compound & case & theory & result \\
\hline
the intermediate in the aqueous cleavage of the Si-N bond of Si(OPO(OH)2)(OH)2-NHSiH3 (a cluster model of nitride in phosphoric acid) by HO2⁻ (keeping its O-O bond) & 3 further explicit waters, etchant at 1 mol/L, associative path; at this point: adduct & B3LYP-D4/C-PCM & Si-N bond distance (bond to the leaving group) 1.951 Å \\
second intermediate in the aqueous cleavage of the Si-N bond of Si(NHSiH3)(NH2)2-NH2 (a cluster model of silicon nitride) by HF with H3PO4 & 3 further explicit waters, etchant at 1 mol/L, its parts already together, associative path; at this point: adduct & B3LYP-D4/C-PCM & Si-N bond distance (bond to the leaving group) 1.981 Å \\
product complex of the gas-phase ligand exchange Nb((CH3)3CN)(N(CH3)2)3 + Si2H6 → NbH((CH3)3CN)(N(CH3)2)2 + CH3N(CH3)SiH2SiH3 & spin singlet & ωB97X-D3(BJ) & distance between the Si and N atoms that become bonded in the reaction 1.80 Å; Mayer bond order of the Si–N bond formed in the reaction 0.85 \\
the second transition state in the aqueous cleavage of the Si-N bond of Si(SiH3)2(NH2)-NHSiH3 (a cluster model of silicon-rich nitride) by HF & 3 further explicit waters, etchant at 1 mol/L, associative path; at this point: 2 H transfers & B3LYP-D4/C-PCM & Si-N bond distance (bond to the leaving group) 1.985 Å; unsigned wavenumber of the imaginary mode 653 cm⁻¹ \\
the third transition state in the aqueous cleavage of the Si-N bond of SiF3-NHSi(CH3)3 (a cluster model of SiCN) by OH⁻ & 3 further explicit waters, etchant at 1 mol/L, associative path; at this point: H transfer & B3LYP-D4/C-PCM & Si-N bond distance (bond to the leaving group) 1.973 Å; unsigned wavenumber of the imaginary mode 763 cm⁻¹ \\
fourth first-order saddle point for rupture of the Si-N bond of the SiF3-NHSi(CH3)3 cluster (a model of SiCN) by HF in aqueous solution & 3 further explicit waters, etchant at 1 mol/L, associative path; at this point: Si-N breaks and H transfer & B3LYP-D4/C-PCM & Si-N bond distance (bond to the leaving group) 3.318 Å; unsigned wavenumber of the imaginary mode 54 cm⁻¹ \\
the sixth transition state in the aqueous cleavage of the Si-N bond of Si(NH2)3-NHSi(OH)3 (a cluster model of silicon nitride) by HF with H3O⁺ & 3 further explicit waters, etchant at 1 mol/L, its parts already together, associative path; at this point: H transfer & B3LYP-D4/C-PCM & Si-N bond distance (bond to the leaving group) 1.991 Å; unsigned wavenumber of the imaginary mode 427 cm⁻¹ \\